Computed values

Q: What does HSE give for Ba substituting for Rb in Rb2Cu2ZrS4 (P-1) (1 in 6) (remark: doubtful: it includes the strain energy of another functional's geometry)?
A: The substitutional energy is -1.00 eV.

Task: estimate the r²SCAN result for the (11-20) surface of Na4CdAs2 (R-3m) (5.1 Å film).
Answer: computed band-gap energy 0.95 eV

Task: estimate the TM result for Ti2MoCoIr2Si3 (Amm2) (remark: doubtful: it includes the strain energy of another functional's geometry).
Answer: ΔE_mix vs. Amm2 Ti2MoCo3Si3 and Amm2 Ti2MoIr3Si3 -2.453 meV atom⁻¹

Task: estimate the r2SCAN+rVV10 result for the v(Al)^0 defect (site 2 of 5) in Al4As3Sb (Amm2, orthorhombic) (48-atom cell, from the pure elements) (remark: doubtful).
Answer: formation energy E_f 3.27 eV

Task: estimate the HSE result for the (10-11) surface of Fe2Sb3 (R-3c, rhombohedral) (5.2 Å film) (remark: doubtful).
Answer: work function Φ 4.57 eV

Task: estimate the SG4 result for the v(Mo)^0 defect in NbW3MoC5 (P3m1, trigonal) (40-atom cell).
Answer: density of electronic states g(E) within roughly 0.4 eV on either side of the Fermi level 0.312 states/eV per atom

Task: estimate the GGA-PBEsol result for FeNi2 (Cmcm, orthorhombic).
Answer: polycrystalline longitudinal elastic wave velocity vl 6.273 km/s, S-wave velocity of the polycrystalline material 3.377 km/s and elastic-constant Debye temperature TD 509.9 K

Q: What does HSE give for the (010) surface of Co4Al5Si (C2/m, monoclinic) (7.9 Å film)?
A: The work function Φ is 4.66 eV.